First-principles data

## Al (Fm-3m), randomly placed Co atoms on Al sites, 2.9 per 100 lattice sites, begun with parallel moments
DFT (PBEsol) results
theoretical density: 2.92 g cm⁻³
ΔV/V_0 vs. the defect-free crystal with equal site count (uncertainty ≥ 0.5 percentage points): -2.0 %